Simulation summary

Task: estimate the r2SCAN+rVV10 result for the band of the Hf-Cl stretch of Cl bonded to Hf (mixed with the motion of the slab's own bonds; the lower in wavenumber of 2 such; one mode per cell) at the reacting site after the step N-H* + HfCl4 → N-HfCl3* + HCl on Si(100)-(2×1), with one NH2 and one H on each dimer, and every NH2 on the same side of the row (1.2 nm² cell) (remark: the product may have lower forms).
Answer: average bond length for the stretching mode 2.406 Å and longitudinal interatomic force constant (Cartesian IFC) of the bond 9.0 eV/Å²

Task: estimate the r2SCAN+rVV10 result for the band of the antisymmetric C-H stretch of CH2 bonded to two C (one mode per cell) at the reacting site after the step O-H* + Ru(EtCp)(dmpd) → O-Ru(EtCp)* + Hdmpd (dmpd = 2,4-dimethylpentadienyl) on hydroxylated α-cristobalite SiO2(101) (single silanols, 4.9 OH/nm²) (lateral cell size 1.6 nm²) (remark: the product may have lower forms).
Answer: average bond length for the stretching mode 1.097 Å and longitudinal interatomic force constant (Cartesian IFC) of the bond 28.7 eV/Å²

Q: What does rev-vdW-DF2 give for the band of the Si-N stretch of NH bonded to two Si (mixed with the rock of NH2 bonded to Si; bend of NH bonded to two Si; one mode per cell) on amorphous Si3N4 with 4.3 NH2/nm² and 4.3 NH/nm² (lateral cell size 1.2 nm²) (remark: one small patch, and a learned potential made the glass)?
A: The average bond length for the stretching mode is 1.720 Å.

Task: estimate the rev-vdW-DF2 result for the band of the Mo-F stretch of F bonded to Mo (mixed with the bend of OH bonded to two Al; the lower in wavenumber of 2 such; one mode per cell) at the reacting site after the step O-H* + MoF6 → O-MoF5* + HF on surface-hydroxylated α-Al2O3(0001) with bridge-bonded OH at an areal density of 15.3 nm⁻² (lateral cell size 1.4 nm²) (remark: the product may have lower forms).
Answer: average bond length for the stretching mode 1.905 Å

Task: estimate the r2SCAN+rVV10 result for the band of the antisymmetric C-H stretch of CH2 bonded to C and N (2 modes per cell) at the reacting site after the step Ge-H* + Hf(NEtMe)4 → Ge-Hf(NEtMe)3* + HNEtMe on Ge(100)-(2×1), with one H on each dimer atom (1.3 nm² cell) (remark: the product may have lower forms).
Answer: average bond length for the stretching mode 1.103 Å and longitudinal interatomic force constant (Cartesian IFC) of the bond 26.8 eV/Å²

Task: estimate the rev-vdW-DF2 result for the band of the symmetric Mo-O stretch of O bonded to Mo (one mode per cell) at the reacting site after the step O-H* + MoO2Cl2 → O-MoO2Cl* + HCl on hydroxylated MgO(111), with 13.1 bridging OH per nm² (0.9 nm² cell) (remark: the product may have lower forms).
Answer: average bond length for the stretching mode 1.717 Å

Task: estimate the r2SCAN+rVV10 result for the band of the C-C stretch of CH bonded to two C (mixed with the bend of CH bonded to two C; the highest in wavenumber of 3 such; 2 modes per cell) at the reacting site after the step OH* + aniline → NHPh* + H2O on hydroxylated m-HfO2(-111) with 2.3 terminal and 2.3 bridging OH groups per nm² (lateral cell size 1.3 nm²) (remark: the product may have lower forms).
Answer: average bond length for the stretching mode 1.395 Å, longitudinal interatomic force constant (Cartesian IFC) of the bond 31.5 eV/Å² and relative contribution of the named vibration to the band 60 %